formula & symmetry & system & theory & remark & result \\
\hline
Ag3Zn7 & P3m1 & Sn substituting for Zn (site 6 of 7), 4.76% Sn & DFT (PBE) & doubtful & electronic density of states near the Fermi level (within about 0.4 eV) 0.266 states/eV per atom \\
Ta2Se3S2 & C2/m & - & DFT (LDA) & - & electronic density of states near the Fermi level (within about 0.4 eV) 0.317 states/eV per atom \\
Sn$_{2}$Ge$_{3}$Si$_{3}$ & Pm, #6 & neutral interstitial Si, 32-atom cell & DFT (PBE) & - & electronic density of states near the Fermi level (within about 0.4 eV) 0.133 states/eV per atom \\
Nb$_{6}$AlGa & Pm-3, #200 & neutral Al vacancy, 32-atom cell & DFT (r2SCAN) & - & electronic density of states near the Fermi level (within about 0.4 eV) 1.199 states/eV per atom \\
tungsten phosphide & I4$_{1}$md, #109 & - & DFT (PBE) & - & electronic density of states near the Fermi level (within about 0.4 eV) 0.498 states/eV per atom \\
TiSnS$_{2}$Se$_{2}$ & P3m1, #156 & - & DFT (LDA) & - & electronic density of states near the Fermi level (within about 0.4 eV) 0.194 states/eV per atom \\
Fe & Fm-3m & - & DFT (r2SCAN) & doubtful & electronic density of states near the Fermi level (within about 0.4 eV) 1.562 states/eV per atom \\
SnSiGe$_{2}$ & Pm, #6 & neutral Ge vacancy (site 1 of 6), 24-atom cell & DFT (PBE) & - & electronic density of states near the Fermi level (within about 0.4 eV) 0.202 states/eV per atom \\
Ti$_{2}$V$_{2}$GeSi$_{7}$ & C2, #5 & - & DFT (PBE) & - & electronic density of states near the Fermi level (within about 0.4 eV) 0.376 states/eV per atom \\
MAX-phase Ti$_{2}$CGe & - & - & optB86b-vdW & - & electronic density of states near the Fermi level (within about 0.4 eV) 0.425 states/eV per atom \\
Sc4AlRu3 & Im-3m & - & DFT (PBEsol) & - & electronic density of states near the Fermi level (within about 0.4 eV) 0.635 states/eV per atom; VRH shear modulus G 60.90 GPa; Young's modulus (Voigt–Reuss–Hill average) 159.2 GPa; highest phonon frequency at q = 0 for the cell used in the calculation 386.2 cm⁻¹; ΔH$_{mix}$ relative to ScRu (Pm-3m) and ScAl (Pm-3m) -13.79 meV/atom; Poisson's ratio (Hill) 0.307 \\
ScBAs$_{2}$ & Cm, #8 & neutral interstitial O, 36-atom cell & DFT (PBE) & - & electronic density of states near the Fermi level (within about 0.4 eV) 0.249 states/eV per atom \\
Ga2Al2N2AsP & P2 & Si substituting for P, 1 in 4 & DFT (r2SCAN) & - & electronic density of states near the Fermi level (within about 0.4 eV) 0.153 states/eV per atom \\
MgIn3 & I4/mmm & Zn substituting for In (site 1 of 2), 1 in 27 & DFT (PBE) & - & electronic density of states near the Fermi level (within about 0.4 eV) 0.451 states/eV per atom \\
CoNi$_{2}$Si$_{6}$ & Immm, #71 & substitutional Cu on the Si site (next to 2 Co and 2 Ni), 1 in 24 & DFT (r2SCAN) & - & electronic density of states near the Fermi level (within about 0.4 eV) 0.194 states/eV per atom \\
Ti$_{5}$Ge$_{3}$ & P6$_{3}$/mcm, #193 & substitutional Zr on the Ti site (15-fold site), 1 in 20 & DFT (LDA) & - & electronic density of states near the Fermi level (within about 0.4 eV) 0.723 states/eV per atom \\
Li2Mg & I4/mmm & - & DFT (PBE) & - & electronic density of states near the Fermi level (within about 0.4 eV) 0.480 states/eV per atom; ħω_p (directional average) 6.919 eV; intraband plasma energy for polarisation parallel to the basal plane 7.070 eV; intraband plasma energy for polarisation parallel to the c axis 6.608 eV; direction-averaged resistivity scaling figure of merit (ρ$_{0λ}$) 9.223 10⁻¹⁶ Ω m²; resistivity–mean free path product in the basal plane 8.854 10⁻¹⁶ Ω m² \\
TiTaSi$_{4}$ & P2$_{1}$/m, #11 & - & PBE+rVV10L & - & electronic density of states near the Fermi level (within about 0.4 eV) 0.415 states/eV per atom \\
AuAg & P-6m2, #187 & neutral Au on the Ag site, 36-atom cell & DFT (PBE) & doubtful & electronic density of states near the Fermi level (within about 0.4 eV) 0.315 states/eV per atom \\
VMoC & Cm & Nb substituting for V, under +1% of biaxial strain in the (11-20) plane, 25% Nb & DFT (PBEsol) & - & electronic density of states near the Fermi level (within about 0.4 eV) 0.492 states/eV per atom \\
Ti2SeS & Imm2 & Te substituting for Se, 25% Te & DFT (LDA) & - & electronic density of states near the Fermi level (within about 0.4 eV) 0.368 states/eV per atom \\
LiNiAl$_{2}$ & Fm-3m, #225 & neutral Ni vacancy, 32-atom cell & DFT (PBEsol) & - & electronic density of states near the Fermi level (within about 0.4 eV) 0.252 states/eV per atom \\
Fe$_{2}$Co$_{3}$ & I4/mmm, #139 & - & rSCAN & - & electronic density of states near the Fermi level (within about 0.4 eV) 0.458 states/eV per atom; spin polarisation near the Fermi level -40.37 %; maximum local spin moment 2.957 μ_B \\
Sc$_{2}$Ge$_{4}$InGaTe$_{10}$ & P3m1, #156 & - & DFT (LDA) & - & electronic density of states near the Fermi level (within about 0.4 eV) 0.359 states/eV per atom \\
Hf2MoSiC4 & P3m1 & Ta substituting for Hf (site 1 of 2), 1 in 8 & DFT (PBEsol) & - & electronic density of states near the Fermi level (within about 0.4 eV) 0.533 states/eV per atom \\
CuCo2S4 & I41/amd & Bi substituting for Cu, 1 in 4 & DFT (r2SCAN) & - & electronic density of states near the Fermi level (within about 0.4 eV) 0.301 states/eV per atom \\
CrMoN$_{2}$ & P6$_{3}$/mmc, #194 & - & revPBE & - & electronic density of states near the Fermi level (within about 0.4 eV) 0.610 states/eV per atom \\
SnGe$_{4}$C & P3m1, #156 & substitutional Sb on the Sn site, 1 in 4 & DFT (LDA) & - & electronic density of states near the Fermi level (within about 0.4 eV) 0.179 states/eV per atom \\
ScCd$_{3}$ & P6$_{3}$/mmc, #194 & substitutional Lu on the Sc site, 1 in 6 & DFT (PBE) & - & electronic density of states near the Fermi level (within about 0.4 eV) 0.595 states/eV per atom \\
Cu$_{3}$Zn$_{3}$P$_{4}$ & P-43m, #215 & - & revPBE & - & electronic density of states near the Fermi level (within about 0.4 eV) 0.410 states/eV per atom \\
TiNbFe4 & P63mc & - & DFT (PBEsol) & doubtful & electronic density of states near the Fermi level (within about 0.4 eV) 1.213 states/eV per atom; spin polarisation near the Fermi level -1.87 %; maximum local spin moment 0.803 μ_B \\
RuRhAgAl & F-43m, #216 & - & DFT (PBEsol) & - & electronic density of states near the Fermi level (within about 0.4 eV) 1.095 states/eV per atom \\